DFT results

Formula & Theory & Remark & Result \\
\hline
SiHI2(ads) on Si-terminated MoSi2(112), tetragonal phase & rev-vdW-DF2 & some starts fell apart, so it may be short-lived & shortest bond from adsorbate Si to surface Si 2.35 Å; I-Si bond length within the adsorbate 2.48 Å; Si-H bond length within the adsorbate 1.50 Å \\
SiHBr/C54-TiSi2(131) (Si/Ti-terminated, axis convention a < b < c) & rev-vdW-DF2 & some starts fell apart, so it may be short-lived & shortest bond from adsorbate Si to surface Si 2.33 Å; shortest bond from adsorbate Si to surface Ti 2.62 Å; shortest bond from adsorbate H to surface Ti 2.05 Å; shortest bond from adsorbate Br to surface Ti 2.73 Å; Si-H bond length within the adsorbate 1.62 Å; Si-Br bond length within the adsorbate 2.41 Å \\